YInTe2 (R-3m, no. 166) by r2SCAN => mean atomic volume 34.1 Å^3/atom